DFT results

- WSSe/WSe₂ van der Waals bilayer (AbA CbC, upper layer ordered Se-W-S from the interface), sites labeled bottom to top, uppercase for anions and lowercase for cations, strained to the same lattice parameter: r2SCAN+rVV10 (remark: not checked against measurements) valence band maximum relative to the vacuum above (at Γ) -5.855 eV, share of the valence band maximum on layer 1 from the bottom 18 %, share of the valence band maximum on layer 2 from the bottom 82 %, conduction band minimum relative to the vacuum above (at K) -4.349 eV, share of the conduction band minimum on layer 1 from the bottom 0.00 %, share of the conduction band minimum on layer 2 from the bottom 100 %
- van der Waals homobilayer of HfS₂ (twist angle θ = 0°, AbC BcA stacking), stacking written from the bottom layer up, anion sites capitalized: optB86b-vdW (remark: not checked against measurements) valence band maximum relative to the vacuum above -6.447 eV, conduction band minimum relative to the vacuum above -5.411 eV
- 5-layer stack of WS2 in AbA BcB CaC BcB AbA stacking, stacking written from the bottom layer up, anion sites capitalized: r2SCAN+rVV10 (remark: not checked against measurements) valence band maximum relative to the vacuum above (at Γ) -5.247 eV, share of the valence band maximum on layer 1 from the bottom 4 %, share of the valence band maximum on layer 2 from the bottom 24 %, share of the valence band maximum on layer 3 from the bottom 43 %, share of the valence band maximum on layer 4 from the bottom 24 %, share of the valence band maximum on layer 5 from the bottom 4 %
- a 4-layer stack of WSi2N4 in AbBcBbA BcCaCcB AbBcBbA BcCaCcB stacking, sites lettered from the bottom, anions in capitals: rev-vdW-DF2 with spin-orbit coupling (remark: not checked against measurements) valence band maximum relative to the vacuum above (at Γ) -5.196 eV, share of the valence band maximum on layer 1 from the bottom 10 %, share of the valence band maximum on layer 2 from the bottom 10 %, share of the valence band maximum on layer 3 from the bottom 75 %, share of the valence band maximum on layer 4 from the bottom 5 %, conduction band minimum relative to the vacuum above (at K) -3.320 eV